Simulation summary

## TiN (titanium(III) nitride), (001) in-plane biaxial strain of +1.5%
PBE+D3(BJ)-ATM results
wavenumber of the lowest-lying optical phonon at the Brillouin zone centre (negative if imaginary): 483.8 1/cm

## Ge$_2$PdRu (space group Pmn2$_1$)
RPBE results
ΔH$_f$: -0.35 eV/atom

## AgNiAsCl (space group R3m), +0.75% biaxial strain in the (0001) plane
vdW-DF-cx results
mean atomic volume: 17.9 A^3/atom

## LaNiCdSi (space group Cmmm)
SevenNet-0 (machine-learned potential) results
Voigt–Reuss–Hill shear modulus: 24.03 GPa
modulus of elasticity (Hill average): 65.33 GPa